{"formula": "cubic Sr3Rh4Pb13", "sg": "Pm-3n", "xc": "DFT (r2SCAN)", "states at the Fermi level [per eV per atom]": 0.46}
{"formula": "orthorhombic Y10NiSb5", "sg": "Pmc21", "xc": "r²SCAN+rVV10", "states at the Fermi level [per eV per atom]": 0.57}